Calculated properties

MnFe (P6mm, No. 183) / rSCAN / net magnetic moment μ: 3.23 μ_B/atom